Simulation summary

Si(100)-2×1 surface with one OH and one H per dimer and all OH groups aligned on one side of the row, reaction O-H* + SiH2Cl2 → O-SiH2Cl* + HCl (first ligand exchange), 1.18 nm² cell | transition-state theory on RPBE//r²SCAN+rVV10 (remark: r2SCAN+rVV10 missed its lab check on barriers) | decadic logarithm of the rate of passage over the barrier (s⁻¹ per empty site) starting from gas at 1 Torr and 100 °C: -13.0 | decadic logarithm of the rate of passage over the barrier (s⁻¹ per empty site) starting from gas at 1 Torr and 200 °C: -10.2 | decadic logarithm of the rate of passage over the barrier (s⁻¹ per empty site) starting from gas at 1 Torr and 300 °C: -8.4 | decadic logarithm of the rate of passage over the barrier (s⁻¹ per empty site) starting from gas at 1 Torr and 400 °C: -7.1
α-cristobalite SiO₂(101) surface with 4.9 single silanol groups/nm², reaction O-SiH(NMe2)2* + NH2 → O-Si(NMe2)2* + NH3 (hydrogen abstraction by a radical; following O-H* + SiH(NMe2)3 → O-SiH(NMe2)2* + HNMe2; the grafted Si is bonded to one O of the surface), 1.63 nm² cell | transition-state theory on HSE06-D3(BJ)//r²SCAN+rVV10 (remark: not checked against measurements; depends by tenths of an eV on whether the radical is hydrogen-bonded; depends on whether the radical takes a hydrogen bond) | decadic logarithm of the rate of passage over the barrier (s⁻¹ per empty site) starting from gas at 1 Torr and 200 °C: 4.6 | decadic logarithm of the rate of passage over the barrier (s⁻¹ per empty site) starting from gas at 1 Torr and 300 °C: 4.2 | decadic logarithm of the rate of passage over the barrier (s⁻¹ per empty site) starting from gas at 1 Torr and 400 °C: 4.0 | lg(k/s⁻¹) for passage over the barrier from the adsorbed state at 100 °C: 11.8 | lg(k/s⁻¹) for passage over the barrier from the adsorbed state at 200 °C: 11.9 | lg(k/s⁻¹) for passage over the barrier from the adsorbed state at 300 °C: 11.9
bare Si(001)-2×1 surface, reaction Si2H6(g) → Si2H5* + H* (dissociative adsorption) at neighbouring atoms of two dimers in one row (bare Ge and bare Ge), 2.36 nm² cell | transition-state theory on HSE06-D3(BJ)//r²SCAN+rVV10 (remark: r2SCAN+rVV10 missed its lab check on barriers; a state with two lone dangling bonds may have a lower, spin-polarized form) | decadic logarithm of the rate per available site in 1/s, from the gas phase over the barrier, at 1 Torr and 400 °C: 2.6 | decadic logarithm of the rate per available site in 1/s, from the gas phase over the barrier, at 1 Torr and 600 °C: 2.4 | decadic logarithm of the rate per available site in 1/s, from the gas phase over the barrier, at 1 Torr and 800 °C: 2.3 | decadic logarithm of the rate per available site in 1/s, from the gas phase over the barrier, at 1 Torr and 1000 °C: 2.3 | common logarithm of the rate constant in s⁻¹ for the adsorbed reactant to cross the barrier at 400 °C: 7.6 | common logarithm of the rate constant in s⁻¹ for the adsorbed reactant to cross the barrier at 600 °C: 8.6